{"formula": "bare TiN(100)", "case": "ordered monolayer of the phosphonic acid C12H27O3P (R-PO(OH)2 → RPO3H* + ½ H2, R = dodecyl), 3.74 molecules per nm², 1 per cell", "xc": "optB88-vdW on rev-vdW-DF2 geometries", "remark": "this kind of calculation missed its lab check; such changes were mostly too negative; noisy by about 0.05 eV", "work function shift ΔΦ on coating [eV]": 0.51}
{"formula": "bare (110)-oriented tungsten surface", "case": "ordered monolayer of the thiol C10H5F17S (R-SH → RS* + ½ H2, R = 1H,1H,2H,2H-perfluorodecyl), coverage 3.54 molecules nm⁻², 1 per surface cell", "xc": "r²SCAN+rVV10 on rev-vdW-DF2 geometries", "remark": "this kind of calculation missed its lab check; such changes were mostly too negative", "work function shift ΔΦ on coating [eV]": -0.17}
{"formula": "pristine α-Al2O3(0001)", "case": "ordered monolayer of the thiol C6H5F9S (R-SH → RS* + H*, R = 1H,1H,2H,2H-perfluorohexyl, H* on a surface anion), coverage 2.56 molecules nm⁻², 1 per surface cell", "xc": "rev-vdW-DF2", "remark": "this kind of calculation missed its lab check; such changes were mostly too negative", "vacuum level shift ΔE_vac on coating, excluding band bending [eV]": 0.16}
{"formula": "bare Cu(111)", "case": "ordered monolayer of the thiol C7H8S (R-SH → RS* + ½ H2, R = benzyl), 3.64 molecules per nm², 1 per cell", "xc": "BEEF-vdW on rev-vdW-DF2 geometries", "remark": "this kind of calculation missed its lab check; without the metal adatoms that real thiolates bind; such changes were mostly too negative", "work function shift ΔΦ on coating [eV]": -0.95}
{"formula": "pristine m-ZrO2(-111)", "case": "ordered monolayer of the phosphonic acid C10H6F17O3P (R-PO(OH)2 → RPO3H* + H*, R = 1H,1H,2H,2H-perfluorodecyl, H* on a surface anion), coverage 3.38 molecules nm⁻², 3 per surface cell", "xc": "r²SCAN+rVV10 on rev-vdW-DF2 geometries", "remark": "this kind of calculation missed its lab check; such changes were mostly too negative; protons moved, so the layer isn't quite the equation's product", "vacuum level shift ΔE_vac on coating, excluding band bending [eV]": 0.54}
{"formula": "bare (0001)-oriented cobalt surface", "case": "ordered monolayer of the thiol C8H18S (R-SH → RS* + ½ H2, R = octyl), coverage 4.76 molecules nm⁻², 1 per surface cell", "xc": "BEEF-vdW on rev-vdW-DF2 geometries", "remark": "this kind of calculation missed its lab check; such changes were mostly too negative", "work function shift ΔΦ on coating [eV]": -1.71}
{"formula": "bare (0001)-oriented ruthenium surface", "case": "ordered monolayer of the phosphonic acid C6H7O3P (R-PO(OH)2 → RPO3* + H2, R = phenyl), coverage 3.97 molecules nm⁻², 2 per surface cell", "xc": "optB88-vdW on rev-vdW-DF2 geometries", "remark": "this kind of calculation missed its lab check; such changes were mostly too negative; noisy by about 0.05 eV", "work function shift ΔΦ on coating [eV]": -1.27}
{"formula": "pristine m-HfO2(001)", "case": "ordered monolayer of the phosphonic acid C10H6F17O3P (R-PO(OH)2 → RPO3H* + H*, R = 1H,1H,2H,2H-perfluorodecyl, H* on a surface anion), coverage 2.53 molecules nm⁻², 2 per surface cell", "xc": "BEEF-vdW on rev-vdW-DF2 geometries", "remark": "this kind of calculation missed its lab check; such changes were mostly too negative; protons moved, so the layer isn't quite the equation's product; includes a rearrangement of the surface", "vacuum level shift ΔE_vac on coating, excluding band bending [eV]": -0.54}
{"formula": "bare Mo(110)", "case": "ordered monolayer of the thiol C12H26S (R-SH → RS* + ½ H2, R = dodecyl), 3.58 molecules per nm², 1 per cell", "xc": "r²SCAN+rVV10 on rev-vdW-DF2 geometries", "remark": "this kind of calculation missed its lab check; such changes were mostly too negative", "work function shift ΔΦ on coating [eV]": -1.67}
{"formula": "TiO2 (anatase, (101) surface, no adsorbates)", "case": "ordered monolayer of the sulfonic acid C18H38O3S (R-SO3H → RSO3* + H*, R = octadecyl, H* on a surface anion), coverage 3.45 molecules nm⁻², 2 per surface cell", "xc": "r²SCAN+rVV10 on rev-vdW-DF2 geometries", "remark": "this kind of calculation missed its lab check; such changes were mostly too negative", "vacuum level shift ΔE_vac on coating, excluding band bending [eV]": -0.33}
{"formula": "bare (111)-oriented silver surface", "case": "ordered monolayer of the carboxylic acid C13H26O2 (R-COOH → RCOO* + ½ H2, R = dodecyl), coverage 4.63 molecules nm⁻², 1 per surface cell", "xc": "r²SCAN+rVV10 on rev-vdW-DF2 geometries", "remark": "this kind of calculation missed its lab check; such changes were mostly too negative", "work function shift ΔΦ on coating [eV]": -0.54}
{"formula": "pristine m-WO3(001)", "case": "ordered monolayer of the phosphonic acid C4H11O3P (R-PO(OH)2 → RPO3H* + H*, R = butyl, H* on a surface anion), coverage 1.84 molecules nm⁻², 1 per surface cell", "xc": "optB88-vdW on rev-vdW-DF2 geometries", "remark": "this kind of calculation missed its lab check; such changes were mostly too negative; protons moved, so the layer isn't quite the equation's product", "vacuum level shift ΔE_vac on coating, excluding band bending [eV]": -1.19}
{"formula": "bare (111)-oriented gold surface", "case": "ordered monolayer of the alkyne C10H18 (R-C≡CH → RCC* + ½ H2, R = octyl), coverage 4.58 molecules nm⁻², 1 per surface cell", "xc": "rev-vdW-DF2", "remark": "this kind of calculation missed its lab check; such changes were mostly too negative; without the herringbone reconstruction", "work function shift ΔΦ on coating [eV]": -2.19}
{"formula": "uncoated Cu2O(111) substrate", "case": "ordered monolayer of the phosphonic acid C6H7O3P (R-PO(OH)2 → RPO3H* + H*, R = phenyl, H* on a surface anion), coverage 3.23 molecules nm⁻², 1 per surface cell", "xc": "optB88-vdW on rev-vdW-DF2 geometries", "remark": "this kind of calculation missed its lab check; such changes were mostly too negative; a non-stoichiometric surface may be more stable; includes a rearrangement of the surface", "vacuum level shift ΔE_vac on coating, excluding band bending [eV]": -1.02}
{"formula": "4H-SiC(0001), with one OH on each top Si atom", "case": "ordered monolayer of the silanetriol C18H40O3Si (O-H* + R-Si(OH)3 → O-Si(OH)2R* + H2O, R = octadecyl), coverage 4.88 molecules nm⁻², 2 per surface cell", "xc": "rev-vdW-DF2", "remark": "this kind of calculation missed its lab check; on the hexagonally stacked one of this polytype's two terraces; such changes were mostly too negative; the silanes aren't cross-linked", "vacuum level shift ΔE_vac on coating, excluding band bending [eV]": 0.86}
{"formula": "(111)-oriented silicon passivated with one hydrogen atom on each topmost atom", "case": "ordered monolayer of the alkene C6H12 (Si-H* + R-CH=CH2 → Si-CH2CH2R*, R = butyl), coverage 3.91 molecules nm⁻², 2 per surface cell", "xc": "BEEF-vdW on rev-vdW-DF2 geometries", "remark": "this kind of calculation missed its lab check; such changes were mostly too negative", "vacuum level shift ΔE_vac on coating, excluding band bending [eV]": -0.72}
{"formula": "bare Ta(110)", "case": "ordered monolayer of the phosphonic acid C12H27O3P (R-PO(OH)2 → RPO3* + H2, R = dodecyl), 3.72 molecules per nm², 2 per cell", "xc": "r²SCAN+rVV10 on rev-vdW-DF2 geometries", "remark": "this kind of calculation missed its lab check; such changes were mostly too negative", "work function shift ΔΦ on coating [eV]": -2.62}
{"formula": "α-quartz SiO2(0001) with 9.7 geminal silanols per nm²", "case": "ordered monolayer of the silanetriol C4H12O3Si (O-H* + R-Si(OH)3 → O-Si(OH)2R* + H2O, R = butyl), 4.87 molecules per nm², 1 per cell", "xc": "optB88-vdW on rev-vdW-DF2 geometries", "remark": "this kind of calculation missed its lab check; such changes were mostly too negative; the silanes aren't cross-linked; includes a rearrangement of the surface", "vacuum level shift ΔE_vac on coating, excluding band bending [eV]": -1.43}
{"formula": "uncoated GaN(10-10) substrate", "case": "ordered monolayer of the thiol C8H18S (R-SH → RS* + H*, R = octyl, H* on a surface anion), coverage 2.43 molecules nm⁻², 2 per surface cell", "xc": "rev-vdW-DF2", "remark": "this kind of calculation missed its lab check; such changes were mostly too negative", "vacuum level shift ΔE_vac on coating, excluding band bending [eV]": -0.74}